Computed values

compound; system; functional; remark; result
the gas-phase reaction Pt(CO)2 → Pt(CO) + CO; -; ωB97M(2)//PBE0-D3(BJ); not checked against measurements; BDE_298 203.1 kJ mol⁻¹
gas-phase reaction Li(NEtMe) → Li + NEtMe; -; r2SCAN-D4//PBE0-D3(BJ); not checked against measurements; BDE_298 221.2 kJ mol⁻¹
gas-phase reaction Zr(NMe2)(OH)3 → Zr(NMe2)(OH)2 + OH; -; ωB97M(2)//PBE0-D3(BJ); not checked against measurements; BDE_298 516.5 kJ mol⁻¹
gas-phase reaction AsH2(iBu) → AsH2 + iBu; -; r2SCAN-D4//PBE0-D3(BJ); -; BDE_298 232.7 kJ mol⁻¹
gas-phase reaction Zr(NEtMe)4 → Zr(NEtMe)3 + NEtMe; -; ωB97M(2)//PBE0-D3(BJ); not checked against measurements; BDE_298 375.2 kJ mol⁻¹
gas-phase reaction In(hfac) → In + hfac; hfac: hexafluoroacetylacetonato; r2SCAN-D4//PBE0-D3(BJ); "not checked against measurements; spin-orbit coupling is treated only roughly"; BDE_298 412.8 kJ mol⁻¹
gas-phase reaction SnH2F2 → SnH2F + F; -; ωB97M(2)//PBE0-D3(BJ); -; BDE_298 495.0 kJ mol⁻¹
the gas-phase reaction BH2Et → BH2 + Et; -; CCSD(T)//PBE0-D3(BJ); not checked against measurements; BDE_298 421.9 kJ mol⁻¹
gas-phase reaction PbBr → Pb + Br; -; ωB97M-V//PBE0-D3(BJ); spin-orbit coupling is treated only roughly; "BDE_298 253.4 kJ mol⁻¹; ΔGr at 298 K and 1 bar 230 kJ mol⁻¹; ΔGr at 500 K and 1 bar 214 kJ mol⁻¹; ΔGr at 700 K and 1 bar 198 kJ mol⁻¹"
gas-phase reaction MnCp(CO)2(py) → MnCp(CO)(py) + CO; py: pyridine; CCSD(T)//PBE0-D3(BJ); a ground state's spin is unsure; BDE_298 183.0 kJ mol⁻¹
gas-phase reaction GaHCl2 → GaHCl + Cl; -; PBE0-D3(BJ); not checked against measurements; "BDE_298 417.0 kJ mol⁻¹; reaction entropy at 298 K and 1 bar 136 J/(mol K)"
gas-phase reaction VO(OMe)3 → VO(OMe)2 + OMe; -; CCSD(T)//PBE0-D3(BJ); not checked against measurements; BDE_298 369.5 kJ mol⁻¹